| crystal | space group | case | theory | remark | highest optical phonon frequency at Γ [cm-1] |
|---|---|---|---|---|---|
| Nb3Co2Cu | #164 | -1% uniaxial strain parallel to [11-20] | GGA-PBEsol | without LO-TO splitting | 258 |
| MgScPtAu | #216 | - | PET-MAD-S 1.6 (machine-learned potential) | without LO-TO splitting | 256 |
| MgZn3Se3Te | #25 | - | PET-OMAD-S (machine-learned potential) | without LO-TO splitting | 309 |
| Cd3SnS3Te | #160 | - | PET-OMAD-S (machine-learned potential) | without LO-TO splitting | 268 |
| Pd9InSb2 | #164 | - | MACE-MPA-0 (machine-learned potential) | without LO-TO splitting | 184 |
| CuSnAsSe | #160 | with the lattice vectors of CuGeAsSe | r2SCAN meta-GGA | without LO-TO splitting | 277 |
| AlSnO3 | P-31m | - | MACE-MPA-0 (machine-learned potential) | without LO-TO splitting | 663 |
| fergusonite LuNbO4 | #15 | -1% (001) biaxial strain | HSE06 hybrid DFT | without LO-TO splitting | 840 |
| ScSbS2F2 | #31 | - | rVV10 | without LO-TO splitting | 497 |
| Cu2GaAlTe4 | #121 | - | PET-OMAD-S+D3(BJ) (machine-learned potential) | without LO-TO splitting | 331 |
| CaSn2Sb | #123 | -4.5% biaxial strain in (001), no Poisson relaxation | HSE06 hybrid DFT | without LO-TO splitting | 225 |
| AgHg2InSe4 | I-42m | -2% biaxial strain in the (001) plane | r2SCAN meta-GGA | without LO-TO splitting | 203 |
| CdZn5SSe5 | Pm | on the lattice of MgZn5SSe5 | GGA-PBEsol | without LO-TO splitting | 306 |
| MgCd2Zn2O5 | #160 | -2% (10-10) biaxial strain | GGA-PBEsol | without LO-TO splitting | 617 |
| PtPdAgIn | #47 | - | r2SCAN meta-GGA | without LO-TO splitting | 186 |
| LuTaN2O | Pmc21 | - | MACE-MPA-0 (machine-learned potential) | without LO-TO splitting | 887 |